DFT results

r2SCAN with HSE06 band edges predicts that Al_Ti in NaCuTiS3 in Pnma, orthorhombic (remark: further charges may be stable) has a unpaired electrons (charge 0) of 1 and a unpaired electrons (charge -1) of 0.00.